{"formula": "orthorhombic Rb2LiPS4", "sg": "Fddd, #70", "xc": "HSE", "calculated bandgap energy [eV]": 3.84}
{"formula": "monoclinic Mn4Se3S2", "sg": "C2/m, #12", "xc": "r²SCAN", "calculated bandgap energy [eV]": 0.00}
{"formula": "trigonal Ag2RhBr6", "sg": "P-31m, #162", "xc": "HSE", "calculated bandgap energy [eV]": 0.00}
{"formula": "Y2Zn2Se", "sg": "R-3m", "xc": "r²SCAN", "calculated bandgap energy [eV]": 0.00}